Calculated properties

Pd2NiSb6 [#162] / r2SCAN / electric field gradient Vzz at Ni -3.85 ×10²¹ V/m² / nickel electric field gradient (EFG) asymmetry parameter 0.00 / magnitude of the Ni quadrupole coupling constant 15.1 MHz / highest nuclear quadrupole resonance frequency of nickel 7.54 MHz / electric field gradient Vzz at Pd -1.12 ×10²¹ V/m² / palladium electric field gradient (EFG) asymmetry parameter 0.00
VKAsI6 [#149] / HSE06 / calculated band gap 2.5 eV
Rh6VNb [#123] / r2SCAN / volume-normalised absorption cross-section of a small spherical particle in water over 400–700 nm 6.3 μm²/μm³ / volume-normalised absorption cross-section of a small spherical particle in water over 700–1350 nm 2.1 μm²/μm³
ZnPt3Sr2Ge4 [#115] / r2SCAN / imaginary part of the interband dielectric function at 3 eV 7.3 / imaginary part of the interband dielectric function at 5 eV 6.8